First-principles data

compound	space group	system	theory	remark	result
tetragonal IrBaGe3	I4mm, No. 107	r2SCAN structure	LAK + Boltzmann transport with a constant relaxation time	the same calculation in r2SCAN missed its lab check on Hall coefficients for a constant mean free path; the mean Hall coefficient's sign depends on the scattering that is assumed	ordinary Hall coefficient R0 at 295 K in a weak field parallel to a (negative for electron-like carriers) 2.16 ×10⁻¹⁰ m³/C; weak-field ordinary Hall constant at 295 K for a c-axis field (positive if hole-like) 5.85 ×10⁻¹⁰ m³/C; direction-averaged ordinary low-field Hall coefficient RH at 295 K (negative for electrons) 3.39 ×10⁻¹⁰ m³/C
D022 TaAl3	-	r2SCAN structure	LAK + Boltzmann transport with a constant relaxation time	the same calculation in r2SCAN missed its lab check on Hall coefficients for a constant mean free path; the mean Hall coefficient's sign depends on the scattering that is assumed	ordinary Hall coefficient R0 at 295 K in a weak field parallel to a (negative for electron-like carriers) -48.3 ×10⁻¹⁰ m³/C; weak-field ordinary Hall constant at 295 K for a c-axis field (positive if hole-like) 29.0 ×10⁻¹⁰ m³/C; direction-averaged ordinary low-field Hall coefficient RH at 295 K (negative for electrons) -22.5 ×10⁻¹⁰ m³/C
cubic Ga4Cr	Im-3m, No. 229	r2SCAN structure	LAK + Boltzmann transport with a constant mean free path	the same calculation in r2SCAN missed its lab check; the mean Hall coefficient's sign depends on the scattering that is assumed; may not be converged	weak-field ordinary Hall coefficient at 295 K 57.5 ×10⁻¹⁰ m³/C
orthorhombic Ni5Sc9Ge8	Immm, No. 71	r2SCAN structure, axes a < b < c	LAK + Boltzmann transport with a constant mean free path	the same calculation in r2SCAN missed its lab check; a component's sign depends on the scattering that is assumed; may not be converged; so anisotropic that a polycrystal's value can lie far from the mean	ordinary Hall coefficient R0 at 295 K in a weak field parallel to a (negative for electron-like carriers) 10.0 ×10⁻¹⁰ m³/C; normal Hall coefficient at 295 K (low field along b, negative for n-type conduction) -1.81 ×10⁻¹⁰ m³/C; weak-field ordinary Hall constant at 295 K for a c-axis field (positive if hole-like) 0.666 ×10⁻¹⁰ m³/C; direction-averaged ordinary low-field Hall coefficient RH at 295 K (negative for electrons) 2.96 ×10⁻¹⁰ m³/C
La3Pd5Si	Imma	r2SCAN structure, axes a < c < b	LAK + Boltzmann transport with a constant relaxation time	the same calculation in r2SCAN missed its lab check on Hall coefficients for a constant mean free path	ordinary Hall coefficient R0 at 295 K in a weak field parallel to a (negative for electron-like carriers) -14.1 ×10⁻¹⁰ m³/C; normal Hall coefficient at 295 K (low field along b, negative for n-type conduction) -6.65 ×10⁻¹⁰ m³/C; weak-field ordinary Hall constant at 295 K for a c-axis field (positive if hole-like) -8.19 ×10⁻¹⁰ m³/C; direction-averaged ordinary low-field Hall coefficient RH at 295 K (negative for electrons) -9.64 ×10⁻¹⁰ m³/C
AlB2-type LuB2	-	-	RPBE + Boltzmann transport with electron-phonon scattering	the same calculation in r2SCAN missed its lab check on Hall coefficients for a constant mean free path	ordinary Hall coefficient R0 at 295 K in a weak field parallel to a (negative for electron-like carriers) 0.488 ×10⁻¹⁰ m³/C; weak-field ordinary Hall constant at 295 K for a c-axis field (positive if hole-like) -0.421 ×10⁻¹⁰ m³/C; direction-averaged ordinary low-field Hall coefficient RH at 295 K (negative for electrons) 0.185 ×10⁻¹⁰ m³/C; Hall mobility μH limited by electron-phonon scattering (T = 295 K, from orientationally averaged quantities) 1.8 cm² V⁻¹ s⁻¹
rhombohedral PtTe	R-3m, No. 166	r2SCAN structure	r2SCAN+SOC + Boltzmann transport with a constant mean free path	the same calculation in r2SCAN missed its lab check; without dispersion, so weakly bound layers or chains may lie too far apart	ordinary Hall coefficient R0 at 295 K in a weak field parallel to a (negative for electron-like carriers) 1.48 ×10⁻¹⁰ m³/C; weak-field ordinary Hall constant at 295 K for a c-axis field (positive if hole-like) 2.15 ×10⁻¹⁰ m³/C; direction-averaged ordinary low-field Hall coefficient RH at 295 K (negative for electrons) 1.70 ×10⁻¹⁰ m³/C
orthorhombic BaSi	Cmcm, No. 63	axes c < a < b	r2SCAN + Boltzmann transport with electron-phonon scattering	this method missed its lab check on Hall coefficients for a constant mean free path; so anisotropic that a polycrystal's value can lie far from the mean; the functionals disagree on the Hall coefficient's sign	ordinary Hall coefficient R0 at 295 K in a weak field parallel to a (negative for electron-like carriers) -33.3 ×10⁻¹⁰ m³/C; normal Hall coefficient at 295 K (low field along b, negative for n-type conduction) 102 ×10⁻¹⁰ m³/C; weak-field ordinary Hall constant at 295 K for a c-axis field (positive if hole-like) -27.6 ×10⁻¹⁰ m³/C; direction-averaged ordinary low-field Hall coefficient RH at 295 K (negative for electrons) 13.6 ×10⁻¹⁰ m³/C; Hall mobility μH limited by electron-phonon scattering (T = 295 K, from orientationally averaged quantities) 20 cm² V⁻¹ s⁻¹
orthorhombic Nb2B3	Cmcm, No. 63	r2SCAN structure, axes c < a < b	PBEsol + Boltzmann transport with a constant relaxation time	the same calculation in r2SCAN missed its lab check on Hall coefficients for a constant mean free path	ordinary Hall coefficient R0 at 295 K in a weak field parallel to a (negative for electron-like carriers) -0.995 ×10⁻¹⁰ m³/C; normal Hall coefficient at 295 K (low field along b, negative for n-type conduction) -0.701 ×10⁻¹⁰ m³/C; weak-field ordinary Hall constant at 295 K for a c-axis field (positive if hole-like) -2.37 ×10⁻¹⁰ m³/C; direction-averaged ordinary low-field Hall coefficient RH at 295 K (negative for electrons) -1.36 ×10⁻¹⁰ m³/C
orthorhombic In2RhBa	Cmcm, No. 63	r2SCAN structure, axes a < c < b	r2SCAN + Boltzmann transport with a constant mean free path	this method missed its lab check; the bands' parts of the mean Hall coefficient nearly cancel, so unequal scattering could change even its sign	ordinary Hall coefficient R0 at 295 K in a weak field parallel to a (negative for electron-like carriers) -4.46 ×10⁻¹⁰ m³/C; normal Hall coefficient at 295 K (low field along b, negative for n-type conduction) 2.88 ×10⁻¹⁰ m³/C; weak-field ordinary Hall constant at 295 K for a c-axis field (positive if hole-like) 3.04 ×10⁻¹⁰ m³/C; direction-averaged ordinary low-field Hall coefficient RH at 295 K (negative for electrons) 0.486 ×10⁻¹⁰ m³/C
Sn4P3	R-3m	r2SCAN structure	r2SCAN + Boltzmann transport with a constant relaxation time	this method missed its lab check on Hall coefficients for a constant mean free path; the mean Hall coefficient's sign depends on the scattering that is assumed	ordinary Hall coefficient R0 at 295 K in a weak field parallel to a (negative for electron-like carriers) -2.29 ×10⁻¹⁰ m³/C; weak-field ordinary Hall constant at 295 K for a c-axis field (positive if hole-like) -3.74 ×10⁻¹⁰ m³/C; direction-averaged ordinary low-field Hall coefficient RH at 295 K (negative for electrons) -2.77 ×10⁻¹⁰ m³/C
C36 Cr2Ti	P63/mmc, No. 194	r2SCAN structure	LAK + Boltzmann transport with a constant relaxation time	the same calculation in r2SCAN missed its lab check on Hall coefficients for a constant mean free path; the mean Hall coefficient's sign depends on the scattering that is assumed	ordinary Hall coefficient R0 at 295 K in a weak field parallel to a (negative for electron-like carriers) 0.767 ×10⁻¹⁰ m³/C; weak-field ordinary Hall constant at 295 K for a c-axis field (positive if hole-like) 4.94 ×10⁻¹⁰ m³/C; direction-averaged ordinary low-field Hall coefficient RH at 295 K (negative for electrons) 2.16 ×10⁻¹⁰ m³/C
hexagonal CuCaP	P63/mmc, No. 194	r2SCAN structure	PBEsol + Boltzmann transport with a constant relaxation time	the same calculation in r2SCAN missed its lab check on Hall coefficients for a constant mean free path; it has a gap, or nearly one, in some functional, so may be no metal; a component's sign depends on the scattering that is assumed; so anisotropic that a polycrystal's value can lie far from the mean	ordinary Hall coefficient R0 at 295 K in a weak field parallel to a (negative for electron-like carriers) 82.5 ×10⁻¹⁰ m³/C; weak-field ordinary Hall constant at 295 K for a c-axis field (positive if hole-like) 256 ×10⁻¹⁰ m³/C; direction-averaged ordinary low-field Hall coefficient RH at 295 K (negative for electrons) 140 ×10⁻¹⁰ m³/C
SrGa2H2	P-3m1	r2SCAN structure	r2SCAN + Boltzmann transport with a constant relaxation time	this method missed its lab check on Hall coefficients for a constant mean free path; its Fermi surface is small, so slight doping could change this greatly; the mean Hall coefficient's sign depends on the scattering that is assumed	ordinary Hall coefficient R0 at 295 K in a weak field parallel to a (negative for electron-like carriers) -54.0 ×10⁻¹⁰ m³/C; weak-field ordinary Hall constant at 295 K for a c-axis field (positive if hole-like) 390 ×10⁻¹⁰ m³/C; direction-averaged ordinary low-field Hall coefficient RH at 295 K (negative for electrons) 93.8 ×10⁻¹⁰ m³/C
tetragonal CdY2Ge2	P4/mbm, No. 127	r2SCAN structure	HSE06 + Boltzmann transport with a constant mean free path	the same calculation in r2SCAN missed its lab check; a component's sign depends on the scattering that is assumed	ordinary Hall coefficient R0 at 295 K in a weak field parallel to a (negative for electron-like carriers) -2.37 ×10⁻¹⁰ m³/C; weak-field ordinary Hall constant at 295 K for a c-axis field (positive if hole-like) 22.0 ×10⁻¹⁰ m³/C; direction-averaged ordinary low-field Hall coefficient RH at 295 K (negative for electrons) 5.75 ×10⁻¹⁰ m³/C
hexagonal Nb3SnS6	P63/mcm, No. 193	r2SCAN structure	r2SCAN+SOC + Boltzmann transport with a constant relaxation time	the same calculation in r2SCAN missed its lab check on Hall coefficients for a constant mean free path; so anisotropic that a polycrystal's value can lie far from the mean; numerically unsure, as it hardly conducts in one direction	ordinary Hall coefficient R0 at 295 K in a weak field parallel to a (negative for electron-like carriers) 8.11 ×10⁻¹⁰ m³/C; weak-field ordinary Hall constant at 295 K for a c-axis field (positive if hole-like) 14.0 ×10⁻¹⁰ m³/C; direction-averaged ordinary low-field Hall coefficient RH at 295 K (negative for electrons) 10.1 ×10⁻¹⁰ m³/C